LAK on r2SCAN geometries predicts that Si3Ge (P-4m2) with Te on 1.04% of the Si sites (3.8×10²⁰ cm⁻³) (ordered alloy, periodic array of neutral dopants, site beside 2 Si and 2 Ge, at the undoped r2SCAN lattice, site symmetry mm2, no spin-orbit coupling) (remark: not checked against measurements; another form is close in energy, and other methods may prefer it; its carriers are neither clearly free nor bound) has a Γ→Z conduction valley energy at fraction 0.33 relative to the conduction band edge (undoped host) of 0.156 eV and a change on doping in the energy of the conduction valley at 0.33 of the way from Γ to Z relative to the band edge of -0.051 eV.

r2SCAN+rVV10 predicts that the etch step *RuCl2 + *Cl → RuCl3(g) (the Ru is an adatom, and takes Cl from the terrace) on RuAl(110) surface carrying 4.0 Cl atoms per nm² on its terrace (1.00 nm² surface cell) (remark: its electronic state is in doubt; r2SCAN+rVV10's magnetism here may be an artefact; the open-shell product is less sure) has a ΔZPE for the step to the separated products of -0.04 eV.

ωB97M-V//ωB97X-D3(BJ) predicts that the gas-phase dissociation NbF5(NHMe2)⁺ (in loosely held pieces) → NbF5⁺ + HNMe2 (remark: not checked against measurements) has a ΔE_diss(0 K) of 5.50 eV.

RPBE//r2SCAN+rVV10 gives the reaction H2O(g) → O(surface) + H2(g) on O-covered Ir(100) at a coverage of 0.9 O atoms/nm², starting from the clean surface (1.18 nm² surface cell) (remark: r2SCAN+rVV10 missed its lab check) an average reaction energy from zero to this coverage of 0.72 eV.